| formula | symmetry | method | lowest Γ-point phonon frequency excluding acoustic modes (imaginary reported as negative) [cm⁻¹] |
|---|---|---|---|
| Lu<sub>6</sub>Cu<sub>2</sub>ZnAg<sub>3</sub> | I4mm, No. 107 | SevenNet-l3i5 (machine-learned potential) | 40.33 |